With transition-state theory on r²SCAN+rVV10 (no better than guessing on published processes), we obtain for the initial uptake of bis(ethylcyclopentadienyl)ruthenium after the inhibitor bis(dimethylamino)dimethylsilane (100 Pa; a layer with a one-molecule gap in each cell wherever it stays) on Ru(0001) (bare) vs. AlN(0001) (top Al sites: 3/4 NH2, 1/4 NH3) (at 10 Pa precursor) (remark: this method missed its lab check on sticking probabilities; first steps on ideal surfaces, not a film's selectivity; this approach missed its lab check on selectivity; uptake on AlN may be too low; uptake on Ru(0001) may be too high) a decadic logarithm of the uptake rate ratio r(Ru(0001))/r(AlN) at 150 °C of 36.6, a decadic logarithm of the uptake rate ratio r(Ru(0001))/r(AlN) at 250 °C of 30.5 and a decadic logarithm of the uptake rate ratio r(Ru(0001))/r(AlN) at 350 °C of 26.2.